Calculated properties

| Compound | Space group | Method | net magnetization [μB per atom] |
|---|---|---|---|
| BaZn2 intermetallic | No. 227 | r2SCAN+rVV10 | 0.0 |
| InPo | Pm-3m | r2SCAN+rVV10 | 0.0 |
| RbAg(IO3)4 | No. 1 | r²SCAN | 0.0 |
| TlSbCl6 | No. 148 | r2SCAN+rVV10 | 0.0 |